Computed values

With DFT (r2SCAN), we obtain for orthorhombic Rh<sub>3</sub>Mn<sub>2</sub>Si in Cmmm an electronic density of states at the Fermi level N(E<sub>F</sub>) of 0.23 per eV per atom.